Calculated properties

At the r²SCAN level, an In atom (bonded to 4 O; to 5 O without the defect; 1.93 Å from the defect) at an O vacancy (charge 0; the missing O was bonded to 1 In, 1 Ga and 1 Zn; nearest metals Zn at 1.4 Å, Ga at 1.7 Å, In at 1.9 Å, Zn at 2.8 Å and Zn at 3.4 Å) in a-InGaZnO$_{4}$ at a low density of 5.53 g/cm³ (remark: such values missed their lab check, which had only other elements; a learned potential made the glass) shows a C_Q(¹¹⁵In) of -147 MHz and an EFG tensor asymmetry of 0.77.